First-principles data

Within r2SCAN+rVV10, Rb6SrBr8 in R-3 is found to have a V_zz(Rb) of 1.38 ×10²¹ V/m², a (V_xx − V_yy)/V_zz at the Rb site of 0.98, a magnitude of e²qQ/h at the Rb site of 4.46 MHz, a position of the highest-frequency peak in the rubidium NQR spectrum of 2.57 MHz, a V_zz(Sr) of 0.188 ×10²¹ V/m² and a (V_xx − V_yy)/V_zz at the Sr site of 0.00. Within r2SCAN meta-GGA, Sc2Ru3Ga in R-3m is found to have a formation energy of -0.49 eV atom⁻¹. CuC2O2N2H10Cl2 in P-1 was studied in r2SCAN+rVV10, where its net magnetization equals 0.00 μB per atom. Within r2SCAN+U, ScTiV2O6 in R3 is found to have a V_zz(Sc) of 2.08 ×10²¹ V/m², a (V_xx − V_yy)/V_zz at the Sc site of 0.00, a magnitude of e²qQ/h at the Sc site of 11.1 MHz, a position of the highest-frequency peak in the scandium NQR spectrum of 2.37 MHz, a V_zz(Ti) of 1.05 ×10²¹ V/m² and a (V_xx − V_yy)/V_zz at the Ti site of 0.00. Within r2SCAN+rVV10, Cs6H2ClF3 in C2/m is found to have a first-neighbor distance r(Cs–F) of 2.93 Å, a first-neighbor distance r(Cs–H) of 3.15 Å and a first-neighbor distance r(Cs–Cl) of 3.32 Å. Fr2CoCrS4 in Fddd was studied in r2SCAN+rVV10, where its magnitude of e²qQ/h at the S site equals 7.21 MHz and its position of the highest-frequency peak in the sulfur NQR spectrum equals 3.65 MHz. Within r2SCAN+rVV10, Tl4PbBr6 in R-3c is found to have a first-neighbor distance r(Pb–Br) of 2.99 Å and a first-neighbor distance r(Tl–Br) of 3.29 Å. diamericium trioxide in P-3m1 was studied in r2SCAN meta-GGA, where its average Bader volume per Am atom equals 17.5 Å3 and its average Bader volume per O atom equals 12.9 Å3. Sr2ZrF8 in I-42m was studied in r2SCAN meta-GGA, where its computed band gap E_g equals 7.25 eV. K3PuSb2Se6 in C2/m was studied in r2SCAN+rVV10, where its formation energy equals -1.14 eV atom⁻¹. Within r2SCAN meta-GGA, Ca2Zn2Al in Immm is found to have a shear modulus of 33.7 GPa, a Young's modulus E of 81.9 GPa, a lateral contraction ratio ν of 0.22, a density of 3.46 g/cm^3, a bulk modulus (K) of 47.7 GPa and an elastic anisotropy index Aᵁ of 0.65. Sc2FeGe2 in Pbam was studied in HSE06 hybrid DFT, where its computed band gap E_g equals 0.00 eV. Ba2UF8 in I4/mmm was studied in HSE06 hybrid DFT, where its computed direct band gap equals 3.53 eV. Ti4MnIr3 in I4/mmm was studied in r2SCAN meta-GGA, where its real part of the dielectric function at 633 nm equals 17 and its ε_2 at 633 nm equals 31. Within r2SCAN+rVV10, Cs2LiGdCl6 in Fm-3m is found to have a cesium 5p occupation number per atom of 6.0, a Cs 5p-band center vs. VBM (occupied states) of -5.75 eV, a gadolinium 5d occupation number per atom of 1.7, a gadolinium 4f occupation number per atom of 7.1, a Gd 4f-band center vs. VBM (occupied states) of -2.83 eV and a chlorine 3p occupation number per atom of 5.6. Within r2SCAN+U+rVV10, CrBr2Cl in C2/m is found to have a bulk modulus divided by modulus of rigidity of 1.71, a compressional wave velocity of 3.05 km s⁻¹, a transverse sound velocity of 1.75 km s⁻¹, a Debye sound velocity v_D of 1.94 km s⁻¹, a Debye characteristic temperature of 197 K and a minimal lattice thermal conductivity (k_min) of 0.42 W/mK. Within r2SCAN meta-GGA, MgTa2S4 in Imm2 is found to have an effective mass of holes in the b direction of 0.37 m₀, a hole effective mass along a of 0.71 m₀ and a hole mass parallel to the c-axis of 0.84 m₀. Within r2SCAN meta-GGA, bismuth indate in C2/c is found to have a m_e* (9° from [10−1]) of 0.55 m₀, a conduction-band effective mass along b of 0.86 m₀ and a m_e* (8° from [101]) of 1.6 m₀. Within r2SCAN meta-GGA, the 193Ir Mössbauer spectrum of Sr3Ir2H12 in P-3m1 is found to have a chemical isomer shift of Ir relative to iridium metal of 0.49 mm/s. Within HSE06 hybrid DFT, Na3La2NpSe6 in C2/m is found to have a computed band gap E_g of 2.17 eV. Within r2SCAN meta-GGA, La8Cu2In in C2/m is found to have a magnitude of e²qQ/h at the In site of 107 MHz and a position of the highest-frequency peak in the indium NQR spectrum of 17.9 MHz. Within r2SCAN meta-GGA, Sc2MgAu4Al in R-3m is found to have a plasma frequency ω_p of 4.96 eV, an RMS Fermi velocity of 6.14 ×10⁵ m/s, a product of resistivity and mean free path of 13.4 ×10⁻¹⁶ Ω m², a smallest intraband plasma frequency of 4.93 eV, a largest principal value of ω_p of 5.00 eV and a ρ × λ (best axis) of 13.3 ×10⁻¹⁶ Ω m². Ba2ScPuS6 in P21/c was studied in r2SCAN+rVV10, where its average Bader volume per Ba atom equals 26.6 Å3, its average Bader volume per Sc atom equals 10.0 Å3, its average Bader volume per Pu atom equals 17.3 Å3 and its average Bader volume per S atom equals 29.1 Å3. SrPb5Br12 in C2/m was studied in r2SCAN shifted to the HSE06 gap with spin–orbit coupling, where its index of refraction at 589 nm for light polarized perpendicular to the ab-plane equals 2.21, its refractive index at 589 nm for light polarized along b equals 2.34 and its real part of the refractive index for E ∥ a at 589 nm equals 2.34.